F4RbSc in P4/mbm, #127, in the RbAlF4 lattice by DFT-PBE => low-frequency dielectric constant 9